First-principles data

Task: estimate the LAK on r2SCAN geometries result for an In atom (bonded to 5 O; 3.51 Å from the defect) at an O vacancy (charge +2; the missing O was bonded to 2 In and 1 Ga; nearest metals Ga at 2.1 Å, In at 2.2 Å, In at 2.3 Å, In at 3.2 Å and Zn at 3.3 Å) in In-Ga-Zn oxide (amorphous, 3:1:1 metal atomic ratio) (remark: such values missed their lab check, which had only other elements; a learned potential made the glass; includes a lasting rearrangement of the glass).
Answer: ¹¹⁵In C_Q -252 MHz

Task: estimate the rev-vdW-DF2 with HSE06 band edges result for Br replacing Te (BrTe) in rhombohedral Bi2Te3 (space group R-3m, rhombohedral) (Wyckoff site 3a, coordination number 6 with Bi ligands, mean distance 3.27 Å, each chemical potential equal to the energy per atom of the pure element) (remark: not checked against measurements).
Answer: defect formation enthalpy with the Fermi energy at midgap -0.61 eV and preferred defect charge q with the electron chemical potential at mid-gap 1 e

Task: estimate the PBEsol on HSE06 geometries result for the F-Ga pair (FC–GaSi) in 4H-SiC (4H polytype, charge +1, spin 1/2, on the hexagonal site of Si and the quasi-cubic site of C, about C1 symmetry, nucleus: Si with 4 C at 1.84 to 1.90 Å, 3.14 Å from the atom with the most spin) (remark: this charge is never the stable one).
Answer: net unpaired spin inside the atomic Voronoi polyhedron 0.016 electrons

Q: What does HSE06-D3(BJ)//r2SCAN+rVV10 give for the etch step (*Ge)2(*GeCl)SiCl + Cl2(g) → (*Ge)(*GeCl)SiCl2 + *GeCl (Cl2 breaking the Si-Ge back bond) on Si0.5Ge0.5(100)-(2×1), with one Cl on each dimer atom (at the Si that starts bonded to Cl at 2.04, Ge at 2.38, Ge at 2.39 and Ge at 2.46 Å, whose 2.39 Å bond breaks, 1.22 nm² cell) (remark: not checked against measurements; one random arrangement of the alloy)?
A: The reaction energy ΔE_r (product relative to isolated reactants) is -1.50 eV.

Q: What does HISS give for V_O defect in the interface region of a-HfO2 on a-In3GaZn2O8 (distance from interface 1 into the amorphous HfO2: 0.1 Å) (remark: one site in one model; one charge is only metastable; the defect moves or rebonds away from this site; a lower structure may be missing; the same calculation in HSE06 missed its lab check)?
A: The E(+2/0) − E_V, with E_V of amorphous In3GaZn2O8 is 3.56 eV.

Q: What does DFT-HSE06 give for the Nb-Sc pair (NbZr–ScZr) in baddeleyite (ZrO2) (charge -1, spin 1/2, about C1 symmetry, nucleus: O with 3 Zr at 2.16 to 2.27 Å and 1 Nb at 2.17 Å, 2.17 Å from the atom with the most spin)?
A: The oxygen-17 hyperfine interaction tensor eigenvalue closest to zero is 4.92 MHz, the principal component of A(¹⁷O) with the second-largest magnitude is 5.84 MHz, the ¹⁷O HFC principal value A_ii (greatest in magnitude) is -5.97 MHz and the core-polarisation term of the isotropic ¹⁷O HFCC is 1.57 MHz.

Task: estimate the r2SCAN on HSE06 geometries result for the Si-vacancy pair (SiAl–VAl) in Al1 N1 (charge +1, spin 3/2, about C1 symmetry, nucleus: Al with 4 N at 1.87 to 1.89 Å, 1.88 Å from the atom with the most spin) (remark: the ground state is unsure; the isotropic part lacks core polarization).
Answer: ²⁷Al isotropic hyperfine coupling constant -9.77 MHz and b(²⁷Al) = (A_∥ − A_iso)/2 0.30 MHz

Q: What does DD-PBE0 on HSE06 geometries give for the Be-Ca pair (BeGa–CaGa) in monoclinic Ga2O3 (charge -1, spin 1/2, on the Ga site with 4 O at a mean 1.84 Å and the Ga site with 6 O at a mean 2.00 Å, about C1 symmetry, nucleus: Ga with 4 O at 1.84 to 1.87 Å, 2.92 Å from the atom with the most spin) (remark: the isotropic part lacks core polarization)?
A: The Fermi contact term for ⁶⁹Ga is -13.2 MHz and the ⁶⁹Ga anisotropic hyperfine parameter b (A∥ = a + 2b) is 0.63 MHz.

Task: estimate the r2SCAN+rVV10 result for the band of the Si-O stretch of OH bonded to Si (mixed with the bend of OH bonded to Si; motion of the slab's own bonds; 5 modes per cell) at the reacting site before the step Y-O-H* + HfCl4 → Y-O-HfCl3* + HCl (earlier: YCp3 binds at O-H and loses Cp as CpH, then H2O replaces the grafted group's Cp with OH, releasing CpH (twice)) on Q³ α-cristobalite SiO2(101) surface (4.9 SiOH nm⁻²) (cell covering 1.6 square nanometres) (remark: not checked against measurements; one OH had gained or lost an atom beforehand, which the equation doesn't show; noisy force constants).
Answer: IR intensity per cell with the field normal to the surface 320 km/mol

Q: What does DFT-r2SCAN give for a Ga atom (neighbours O at 1.82, 1.89 and 1.94 Å; H at 1.60 Å; nearest metal Zn at 3.19 Å; 1.6 Å from the defect) at an O vacancy holding one H (charge -1; as H on metal; the missing O was bonded to 1 In, 1 Ga and 1 Zn; nearest metals Ga at 1.8 Å, Zn at 2.1 Å, In at 2.6 Å, Zn at 3.0 Å and Ga at 3.2 Å) in In-Ga-Zn oxide (amorphous, 1:2:1 metal atomic ratio) (remark: not checked against measurements; a learned potential made the glass; it may ionize in a larger cell; metals trap two of the electrons, and in HSE06 such forms are almost never as stable as charge +1; without the cell's charged background, about 0.2 eV higher per unit of positive charge; with the core hole its sign may differ)?
A: The initial-state Ga 1s core-level binding energy shift relative to the Ga average in the defect-free film is 0.49 eV and the Ga 1s BE shift (initial state only, same atom, defective minus pristine) is 0.32 eV.

Q: What does DFT-r2SCAN give for the Sn-doped (11-23)[1-100] symmetric tilt grain boundary in hcp Ru (solute coverage of 1.21 nm⁻²) (remark: this method missed its lab check)?
A: The solute segregation energy from its most stable site in bulk Ru to the most favourable segregation site (negative for exothermic segregation) is -1.34 eV.

Task: estimate the DFT-HSE06 result for interstitial O in amorphous In-Ga-Zn oxide (In:Ga:Zn = 2:1:2) (at a site where it rests at charge 0 as a peroxide ion, with O bonded to Ga at 1.88 Å, In at 2.24 Å, and O bonded to In at 2.19 Å, In at 2.24 Å) (remark: a learned potential made the glass; not checked against measurements, and a related check on crystals missed; a single hole may be bound too weakly; one site in one model; includes a lasting rearrangement of the glass; a lower form of another sort isn't counted).
Answer: acceptor level (0/−) below E_c 0.32 eV, double acceptor level (−/2−) below E_c 1.31 eV, acceptor level (0/−) above E_v 1.94 eV and double acceptor level (−/2−) above E_v 0.96 eV

Q: What does harmonic transition-state theory on rev-vdW-DF2 give for the reaction CNH2* → CNH* + H* on Al/Ru-terminated RuAl(110) (remark: this method missed its lab check on barriers)?
A: The decadic logarithm of the forward rate coefficient in s⁻¹ at 200 °C is 0.8, the decadic logarithm of the forward rate coefficient in s⁻¹ at 300 °C is 3.0, the decadic logarithm of the forward rate coefficient in s⁻¹ at 400 °C is 4.5 and the log10 of the reverse rate coefficient in s⁻¹ per surface site at 300 °C, for unit coverages of the reacting species is 1.7.

Task: estimate the LAK on r2SCAN geometries result for an O atom (neighbours Ga at 1.82 Å (which has 3 O), Zn at 1.92 Å (4 O), Zn at 1.96 Å (4 O); 3.38 Å from the defect) at an O vacancy holding one H (charge 0; as H on metal; the missing O was bonded to 1 Ga and 2 Zn; nearest metals Zn at 1.7 Å, Ga at 1.9 Å, Zn at 2.3 Å, Zn at 3.2 Å and Zn at 3.4 Å) in amorphous gallium-zinc oxide (1:2 Ga:Zn) (remark: not checked against measurements; a learned potential made the glass; it may ionize in a larger cell; this form is never the stable one in HSE06).
Answer: isotropic component of the ¹⁷O hyperfine tensor -56.3 MHz, ¹⁷O HFC tensor principal value of least magnitude -43.9 MHz, ¹⁷O hyperfine coupling A_yy (intermediate-magnitude principal value) -44.2 MHz and principal ¹⁷O HFCC (largest in magnitude) -80.8 MHz

Q: What does CCSD(T) with measured sublimation enthalpies give for the reaction Cu(P(CH3)3)Cp(g) + 1/2 chd(g) → Cu(s) + 1/2 C6H6(g) + CpH(g) + P(CH3)3(g) (chd: 1,3-cyclohexadiene)?
A: The ΔH_rxn(298 K) is 0.15 eV.

Q: What does DFT-HSE06 give for Re replacing Si (ReSi) in sinoite (Si2ON2) (remark: spin-orbit coupling matters here, and is left out; less sure for a partly filled d or f shell; a charge may not be stable; the host's gap may be too narrow)?
A: The acceptor level (0/−) above E_v is 4.49 eV, the acceptor level (0/−) below E_c is 2.11 eV, the double acceptor level (−/2−) above E_v is 4.72 eV and the double acceptor level (−/2−) below E_c is 1.87 eV.

Q: What does transition-state theory on RPBE//r2SCAN+rVV10 give for the reaction Si2H6 → SiH3* + SiH3* (dissociative adsorption) on Al(111) clean surface (cell cross-section 1.10 nm² parallel to the surface) (remark: r2SCAN+rVV10 missed its lab check on barriers; a lower path may exist)?
A: The base-10 logarithm of the per-site rate (s⁻¹, per free site) of barrier crossing from the gas at 1 Torr and 100 °C is -15.8, the base-10 logarithm of the per-site rate (s⁻¹, per free site) of barrier crossing from the gas at 1 Torr and 200 °C is -11.7, the base-10 logarithm of the per-site rate (s⁻¹, per free site) of barrier crossing from the gas at 1 Torr and 300 °C is -9.0 and the base-10 logarithm of the per-site rate (s⁻¹, per free site) of barrier crossing from the gas at 1 Torr and 400 °C is -7.1.

Task: estimate the DFT-r2SCAN result for O-vacancy defect near the interface between HfO2 and GaAs(110) (0.8 Å into the amorphous HfO2 from interface 1, the upper (110) face of GaAs against HfO2, at a site bonded to 1 Ga + 2 Hf) (remark: one site in one model; one charge is only metastable; the same calculation in HSE06 missed its lab check).
Answer: E(+1/0) − E_V, with E_V of GaAs -0.48 eV

Task: estimate the DFT-r2SCAN result for a Zn atom (bonded to 5 O; 3.76 Å from the defect) at an O vacancy with one H 3.0 Å away (charge -1; as H on metal; the missing O was bonded to 1 Ga and 2 Zn; the metals nearest to the vacant site are Ga at 1.6 Å, Zn at 1.7 Å, Zn at 2.0 Å, Zn at 3.0 Å and Zn at 3.2 Å) in amorphous In-Ga-Zn oxide (In:Ga:Zn = 5:1:3) (remark: not checked against measurements; a learned potential made the glass; it may ionize in a larger cell; metals trap two of the electrons, and in HSE06 such forms are almost never as stable as charge +1; without the cell's charged background, about 0.2 eV higher per unit of positive charge; with the core hole its sign may differ).
Answer: initial-state Zn 1s core-level binding energy shift relative to the Zn average in the defect-free film -0.28 eV and Zn 1s BE shift (initial state only, same atom, defective minus pristine) -0.17 eV

Q: What does DD-PBE0 on HSE06 geometries give for N on O's site next to Ti on Mg's site in MgO (space group Fm-3m) (charge +2, spin 1/2, about C2v symmetry)?
A: The spin population summed over all Mg atoms is 0.05 electrons, the spin population summed over all N atoms is 0.78 electrons, the spin population summed over all O atoms is 0.19 electrons and the spin population summed over all Ti atoms is -0.02 electrons.

Q: What does r2SCAN+rVV10 on rev-vdW-DF2 geometries give for an ordered monolayer of the phosphonic acid C11H26NO3P (R-PO(OH)2 → RPO3H* + H*, R = 11-aminoundecyl, H* on a surface anion) on bare wurtzite ZnO(10-10) (remark: not checked against measurements; a small difference, which magnifies errors; at one density or more, protons moved, so the layer isn't quite the equation's product)?
A: The incremental reaction energy per added molecule (2.39 → 2.98 nm⁻², negative if exothermic) is -4.3 eV.

Task: estimate the RPBE on r2SCAN geometries result for vanadium diffusion via vacancies in tetragonal N1 Ti2 (space group P4_2/mnm, tetragonal) (Ti-site substitutional–vacancy pair, vacancy also on the Ti site) (remark: not checked against measurements).
Answer: vacancy–solute binding energy, positive for attraction 0.13 eV

Task: estimate the HSE06 on r2SCAN geometries result for an In atom (neighbours O at 2.10, 2.14, 2.15, 2.16 and 2.17 Å; nearest metal Zn at 3.14 Å; 3.8 Å from the defect) at interstitial H (charge +1; as a hydroxyl; nearest metals Zn at 2.5 Å, In at 2.6 Å, Zn at 2.7 Å, Ga at 2.9 Å and Zn at 2.9 Å) in amorphous In-Ga-Zn oxide (In:Ga:Zn = 2:1:1) (remark: such values missed their lab check, which had only other elements; a learned potential made the glass; includes a lasting rearrangement of the glass).
Answer: ¹¹⁵In C_Q 176 MHz and asymmetry parameter η of the electric field gradient tensor 0.61

Q: What does DFT-HSE06 give for a Ge dangling bond (backed by three Ge) with added H near the interface of GeO2 on Ge(001) (1.4 Å into the Ge from interface 2) (remark: one site in one model; a lower structure may be missing; not checked against measurements)?
A: The binding energy with respect to atomic H (positive = exothermic binding), q = 0 → 0 is 2.81 eV, the H detachment energy to a free atom (electron chemical potential at the Ge valence band top, positive if bound) is 2.81 eV, the binding energy referenced to a single H atom in vacuum (Fermi level midway between the Ge VBM and CBM, positive for exothermic binding) is 2.60 eV and the dissociation energy to release a free H atom with the Fermi level at the CBM of Ge (positive if bound) is 2.27 eV.